Computed values

Formula  Symmetry  System  Method  Remark  E_form [eV per atom]  measured
tetragonal YCaS2  P4/mmm, No. 123  -  DFT-HSE06  doubtful: it includes the strain energy of another functional's geometry  -2.22  -
orthorhombic AgSrBa2  Pnma, No. 62  -  r2SCAN+SOC  doubtful: it includes the strain energy of another functional's geometry  -0.13  -
orthorhombic SnSSe  Pmc21, No. 26  -  rev-vdW-DF2  -  -0.42  -
monoclinic LaCaSr2Te4  P2/m, No. 10  -  BEEF-vdW  -  -1.67  -
monoclinic Cu4FeSeS3  Cm, No. 8  -  DFT-PBEsol  -  -0.27  -
MnNiS4  C2/m  sheet, 1 layer  MS-PBEl  doubtful: it includes the strain energy of another functional's geometry  -0.40  -
orthorhombic In2Mg2Ca3  Immm, No. 71  -  DFT-r2SCAN  -  -0.35  -
rhombohedral AlPtW3Nb3  R3, No. 146  -  DFT-r2SCAN  -  -0.18  -
LaHfNbN3  P21/m  -  DFT-PBEsol  -  -1.58  -
orthorhombic Rh5Ge2Si  Pbam, No. 55  -  DFT-PBEsol  -  -0.62  -
rhombohedral GaZnAg2Sc4  R-3m, No. 166  -  DFT-PBEsol  -  -0.41  -
tetragonal CdMg5YLa  P4/mmm, No. 123  -  GAM  -  -0.11  -
cubic CuScSr2O6  Fm-3m, No. 225  -  MS-PBEl  -  -2.03  -
monoclinic Be2CdSe2S  Cc, No. 9  -  DFT-HSE06  -  -0.87  -
Co2NiAl5  I4mm  -  r2SCAN+rVV10  -  -0.36  -
Fe2Co5Si  Pbam  -  PET-OMat-S (machine-learned potential)  -  -0.18  -
orthorhombic Au6Ca3Si5Ge  Fmm2, No. 42  -  DFT-r2SCAN  doubtful: it includes the strain energy of another functional's geometry  -0.51  -
Sn4Si3Ge  P3m1  -  DFT-HSE06  doubtful: it includes the strain energy of another functional's geometry  0.10  -
tetragonal UOS  P4/nmm, No. 129  -  DFT-HSE06  doubtful: it includes the strain energy of another functional's geometry  -2.96  -
Mn4Pd5Ag  P4/mmm  -  DFT-HSE06  not the ground state  -0.59  -
monoclinic Zn2Ba4PNAs2  Pm, No. 6  -  PET-OMAD-S (machine-learned potential)  -  -0.81  -
Cr3Si-type PtV3  -  -  DFT-HSE06  doubtful: it includes the strain energy of another functional's geometry  -0.54  -
monoclinic CdPb3SeTe3  Cm, No. 8  -  SevenNet-l3i5 (machine-learned potential)  -  -0.42  -
CoAl3  P63/mmc  -  r2SCAN+rVV10  -  -0.37  CoAl3 (phase not stated): formation enthalpy = -36.4 kcal/mol (298 K)